DFT results

Formula  Symmetry  System  Method  Result
Zr$_{3}$VPd$_{4}$Pb$_{4}$  P$\bar{4}$3m  double counting: fixed, bands: r2scan, kelvin: 600  r²SCAN+DMFT at 600 K with a fixed double counting  DMFT magnetic-ion character of the band-edge states (lesser of the two edge values, 0 if there is no gap or a broad band defines it) 0.00 %
Rh$_{2}$MnSi  Fm$\bar{3}$m  -  r²SCAN+rVV10  total magnetic moment per atom 1.25 μ_B/atom